Formula; System; Method; Remark; net areal density of Rh atoms added per cycle at 400 °C [atoms/nm²]
thermal ALD of Rh on Rh(111) from [RhCl(CO)2]2, then CH3CH2I, then H2; doses: 10 Pa for 2 s then 100 Pa for 10 s then 100 Pa for 10 s, with 5 s purges; a mean-field microkinetic model on r2SCAN+rVV10//rev-vdW-DF2 (worse than guessing on published processes); "this model missed its lab check; the model has no sink for the precursor's carbon, so any that stays limits growth; the slab's lower magnetic state isn't used; unlimited, CVD-like growth from an endless supply of gas"; 23